Computed values

r2SCAN+rVV10 predicts that Rb2NpS4 (I4/mmm) has a mean Bader charge (Rb) of 0.84 e, a mean Bader charge (Np) of 1.98 e and a mean Bader charge (S) of -0.91 e. r²SCAN predicts that Mg5Pd2 (Ibam) has a mean Bader charge (Mg) of 1.45 e and a mean Bader charge (Pd) of -3.63 e. r²SCAN predicts that Na3YPu2S6 (C2/m) has a mean Bader charge (Na) of 0.87 e, a mean Bader charge (Y) of 2.03 e, a mean Bader charge (Pu) of 1.82 e and a mean Bader charge (S) of -1.38 e. r²SCAN gives Hf2B3 (Cmcm) a mean Bader charge (Hf) of 1.49 e and a mean Bader charge (B) of -0.99 e. r²SCAN gives Pd9GaSb2 (P4/mmm) a mean Bader charge (Pd) of -0.22 e, a mean Bader charge (Ga) of 0.65 e and a mean Bader charge (Sb) of 0.67 e. r²SCAN predicts that V6IrAl (Amm2) has a mean Bader charge (V) of 0.39 e, a mean Bader charge (Ir) of -2.49 e and a mean Bader charge (Al) of 0.17 e. r²SCAN gives LaSc2Cu4Al (R-3m) a mean Bader charge (La) of 1.40 e, a mean Bader charge (Sc) of 1.45 e, a mean Bader charge (Cu) of -1.29 e and a mean Bader charge (Al) of 0.84 e. r²SCAN predicts that Sr2Ag (I4/mcm) has a mean Bader charge (Sr) of 0.93 e and a mean Bader charge (Ag) of -1.87 e.